Computed values

1. DyInSe2 [R-3m]: optB88-vdW+U net magnetic moment 1.2 μB per atom
2. Ba2Mo3O8 [C2/m]: r²SCAN net magnetic moment 0.5 μB per atom
3. RuCo2NiAl2 [P3m1], at 7.5 GPa: HSE06 calculated band gap 0.0 eV
4. Ca4Bi2O [I4/mmm], under +1.2% shear between [001] and [100]: GGA-PBEsol calculated smallest direct gap 1.032 eV
5. CdAs2S4 [R-3m]: rSCAN (remark: doubtful: it includes the strain energy of another functional's geometry) formation energy -0.2 eV per atom
6. Pd6Se [R-3m]: PET-OMat-S (machine-learned potential) elastic constant C44 18.84 GPa, Poisson's ratio (Hill average) 0.442, longitudinal speed of sound in a polycrystal 3.993 km/s, transverse speed of sound in a polycrystal 1.290 km/s, elastic Debye temperature 174.8 K
7. HfZrCr6N8 [Fmmm], constrained to the HfZrTi6N8 lattice: GGA-PBEsol density of states within about 0.4 eV of the Fermi level 0.560 states/eV per atom, spin polarisation near the Fermi level 52.57 %, largest spin moment on one atom 2.681 μB
8. Ni2Se3 [R-3]: LDA calculated band gap 0.0 eV
9. Ti3IrPd2Ge2Si [Amm2]: LDA calculated band gap 0.0 eV
10. Mn3Co4Ga [I41/amd]: r²SCAN spin polarisation near the Fermi level 31.43 %, largest spin moment on one atom 3.016 μB, energy relative to the P4/mmm order -4.193 meV/atom
11. Pt4MgGa5 [Cm], uniaxially strained by +2% along [001]: CHGNet 0.3.0 (machine-learned potential) (remark: doubtful: it relaxed to a cell whose proportions differ from the given one's by over 8%) volume 17 Å³ per atom
12. CdSnSTe [R3m]: AM05 (remark: doubtful: it includes the strain energy of another functional's geometry) formation energy -0.3 eV per atom
13. GaAl2S3 [C2/m]: r²SCAN+D3(BJ) calculated band gap 2.1 eV
14. CaMgZn2Se4 [Amm2]: HSE06 calculated band gap 2.7 eV
15. Mg2CdZn2S5 [I-4m2]: WC elastic constant C13 62.77 GPa, elastic constant C33 88.20 GPa, elastic constant C44 29.05 GPa, Poisson's ratio (Hill average) 0.362, longitudinal speed of sound in a polycrystal 5.357 km/s, transverse speed of sound in a polycrystal 2.489 km/s
16. Hf3Sn [P63/mmc]: HSE03 density of states within about 0.2 eV of the Fermi level 0.689 states/eV per atom